Calculated properties

[DFT-HSE06] InLaPO (01-12) (R-3m), terminated by In over P, from the bulk band edges: ionization energy = 4.39 eV
[r²SCAN+U] CrYSeO6 (10-12) (P-31c), terminated by O over 2 O, O, CrSe and 2 O, from the bulk band edges: ionization energy = 6.63 eV
[DFT-HSE06] V9S8 (010) (P1), terminated by 2 S over V, from the bulk band edges: ionization energy = 5.59 eV
[DFT-HSE06] BaV2(P2O7)2 (P-1), (01-1) surface, ending in O (out of VO) over V (out of VO) and O, from the bulk band edges: ionization energy = 6.66 eV
[DFT-r2SCAN] RuMgLa2O6 (10-11) (R-3), terminated by O over LaO, O and Ru, from the bulk band edges: ionization energy = 3.56 eV
[DFT-r2SCAN] BaGe2F6 (001) (C2/c), terminated by F over F and F, from the bulk band edges: ionization energy = 6.86 eV
[DFT-r2SCAN] LiNbO3-type TiMgO3 (11-20) (R3c), terminated by O over O and O, from the bulk band edges: ionization energy = 7.66 eV
[DFT-HSE06] PaCl5 (C2/c), (110) surface, ending in Cl over Cl and Cl, from the bulk band edges: ionization energy = 8.86 eV